Computed values

Formula, Symmetry, System, Theory, Remark, Extrinsic diffusion activation energy (fixed vacancy concentration) [eV]
Mo1 P1, P-6m2, "vacancy-mediated Zr diffusion, replacing molybdenum, with a molybdenum-site vacancy as its partner", DFT (r2SCAN), this method missed its lab check; a structure wasn't relaxed in its final electronic state, 3.97
Al1 Ir1, Pm-3m, "vacancy-mediated Os diffusion, Os substituting for Al together with an Al vacancy as the initial state, whose lowest-energy solute-vacancy complex places Os on an Ir site", PBEsol on r2SCAN geometries, the same calculation in r2SCAN missed its lab check; an upper bound, 1.73
Al1 Os1, Pm-3m, "vacancy-mediated Co diffusion, replacing aluminum, with an aluminum-site vacancy as its partner", DFT (r2SCAN), this method missed its lab check; an upper bound, 3.90
NbN, P-6m2, "Ir migration by the vacancy mechanism, on N's site, paired with a vacancy of N", DFT (r2SCAN), this method missed its lab check, 2.43
NbAl3, I4/mmm, "La migration by the vacancy mechanism, on Al's site, paired with a vacancy of Al", optB86b-vdW on r2SCAN geometries, the same calculation in r2SCAN missed its lab check, 1.32
N3 Nb4, I4/mmm, "vacancy-mediated Cr diffusion, replacing niobium, with a niobium-site vacancy as its partner", optB86b-vdW on r2SCAN geometries, the same calculation in r2SCAN missed its lab check, 3.00
WC, P-6m2, "Zr migration by the vacancy mechanism, on W's site, paired with a vacancy of W", RPBE on r2SCAN geometries, the same calculation in r2SCAN missed its lab check; may not be converged with the cell's size, 3.15
Ru1 Ti1, Pm-3m, "vacancy-mediated Cd diffusion, replacing ruthenium, with a ruthenium-site vacancy as its partner", PBEsol on r2SCAN geometries, the same calculation in r2SCAN missed its lab check; an upper bound, 3.90
Ni3 Si1, Pm-3m, "vacancy-mediated Sn diffusion, Sn substituting for Ni together with an Ni vacancy as the initial state, whose lowest-energy solute-vacancy complex places Sn on an Si site", optB86b-vdW on r2SCAN geometries, the same calculation in r2SCAN missed its lab check; an upper bound, 0.61
ZrC, Fm-3m, "Sn migration by the vacancy mechanism, on C's site, paired with a vacancy of C", DFT (r2SCAN), this method missed its lab check, 3.00
Al3 Ti1, I4/mmm, "vacancy-mediated vanadium diffusion, V substituting for Al together with an Al vacancy as the initial state, whose lowest-energy solute-vacancy complex places V on an Ti site", DFT (r2SCAN), "this method missed its lab check; a lower, disordered structure isn't counted; an upper bound", 1.08
C1 Mo2, Pbcn, "vacancy-mediated Sb diffusion, substituting for Mo, with an Mo vacancy partner, cell setting a < c < b", PBEsol on r2SCAN geometries, the same calculation in r2SCAN missed its lab check, 2.13
Al1 Sc1, Pm-3m, "vacancy-mediated Fe diffusion, replacing aluminum, with an aluminum-site vacancy as its partner", PBEsol on r2SCAN geometries, "the same calculation in r2SCAN missed its lab check; the whole cell distorts, so it may depend on the cell's size; an upper bound", 2.61
Ti3SiC2, P63/mmc, "Ge migration by the vacancy mechanism, on Si's site, paired with a vacancy of Si", optB86b-vdW on r2SCAN geometries, the same calculation in r2SCAN missed its lab check, 0.73
Hf1 N1, Fm-3m, "vacancy-mediated Bi diffusion, replacing hafnium, with a hafnium-site vacancy as its partner", RPBE on r2SCAN geometries, the same calculation in r2SCAN missed its lab check, 3.86
N1 Ta1, P-62m, "vacancy-mediated K diffusion, replacing tantalum, with a tantalum-site vacancy as its partner", optB86b-vdW on r2SCAN geometries, the same calculation in r2SCAN missed its lab check; may not be converged with the cell's size, 4.22
Ni2 Si1, Pnma, "vacancy-mediated W diffusion, Ni sublattice, paired with V_Ni, lattice parameters b < a < c", optB86b-vdW on r2SCAN geometries, the same calculation in r2SCAN missed its lab check, 1.62
V2N, P-31m, "Re migration by the vacancy mechanism, on V's site, paired with a vacancy of V", DFT (r2SCAN), this method missed its lab check, 2.96
Rh1 Si1, Pnma, "vacancy-mediated Ca diffusion, Si sublattice, paired with V_Si, lattice parameters b < a < c", RPBE on r2SCAN geometries, the same calculation in r2SCAN missed its lab check; an upper bound, 0.66
Ru2Al3, I4/mmm, "Re migration by the vacancy mechanism, on Ru's site, paired with a vacancy of Ru", PBEsol on r2SCAN geometries, the same calculation in r2SCAN missed its lab check, 2.76
Al3 Ni2, P-3m1, "vacancy-mediated Mg diffusion, Mg substituting for Ni together with an Ni vacancy as the initial state, whose lowest-energy solute-vacancy complex places Mg on an Al site", PBEsol on r2SCAN geometries, the same calculation in r2SCAN missed its lab check; an upper bound, 1.88
AuAl2, Fm-3m, "Zn migration by the vacancy mechanism, on Al's site, paired with a vacancy of Al", RPBE on r2SCAN geometries, the same calculation in r2SCAN missed its lab check, 0.87
N1 Ta2, P-31m, "vacancy-mediated Hf diffusion, replacing tantalum, with a tantalum-site vacancy as its partner", RPBE on r2SCAN geometries, the same calculation in r2SCAN missed its lab check, 3.47
Si2 W1, I4/mmm, "vacancy-mediated Pd diffusion, replacing tungsten, with a tungsten-site vacancy as its partner", RPBE on r2SCAN geometries, the same calculation in r2SCAN missed its lab check; may not be converged with the cell's size; an upper bound, 6.04
B2 Hf1, P6/mmm, "vacancy-mediated Na diffusion, replacing hafnium, with a hafnium-site vacancy as its partner", PBEsol on r2SCAN geometries, the same calculation in r2SCAN missed its lab check; may not be converged with the cell's size, 6.11
Si2 Ti1, Cmcm, "vacancy-mediated Ni diffusion, substituting for Si, with an Si vacancy partner, cell setting a < c < b", PBEsol on r2SCAN geometries, the same calculation in r2SCAN missed its lab check, 1.58
Al1 Rh1, Pm-3m, "vacancy-mediated Ir diffusion, replacing rhodium, with a rhodium-site vacancy as its partner", PBEsol on r2SCAN geometries, the same calculation in r2SCAN missed its lab check, 4.17
Si3 Ti5, P6_3/mcm, "vacancy-mediated Bi diffusion, replacing titanium, with a titanium-site vacancy as its partner", RPBE on r2SCAN geometries, the same calculation in r2SCAN missed its lab check, 1.89
C1 N1 Ti2, I4_1/amd, "vacancy-mediated Ca diffusion, atomically ordered alloy, impurity substituting for titanium and paired with a vacant titanium site", optB86b-vdW on r2SCAN geometries, the same calculation in r2SCAN missed its lab check, 4.37
C1 W2, P-31m, "vacancy-mediated Rh diffusion, replacing tungsten, with a tungsten-site vacancy as its partner", optB86b-vdW on r2SCAN geometries, the same calculation in r2SCAN missed its lab check, 2.57
Ni1 Si2, Fm-3m, "vacancy-mediated Ir diffusion, Ir substituting for Si together with an Si vacancy as the initial state, whose lowest-energy solute-vacancy complex places Ir on an Ni site", RPBE on r2SCAN geometries, the same calculation in r2SCAN missed its lab check; may not be converged with the cell's size; an upper bound, 1.28
B2 Ta1, P6/mmm, "vacancy-mediated Cd diffusion, replacing tantalum, with a tantalum-site vacancy as its partner", RPBE on r2SCAN geometries, the same calculation in r2SCAN missed its lab check; a structure wasn't relaxed in its final electronic state, 5.74